Computed values

We ran PBEsol on LaCd in Pm-3m (on the lattice of LaZn) (remark: without LO-TO splitting) and found that its maximum zone-center phonon frequency (no LO-TO splitting) is 134 1/cm. We ran PET-OMAD-S (machine-learned potential) on ordered Ge<sub>0.75</sub>Si<sub>0.25</sub> in R3m (-3% (10-10) biaxial strain) (remark: without LO-TO splitting) and found that its maximum zone-center phonon frequency (no LO-TO splitting) is 407 1/cm.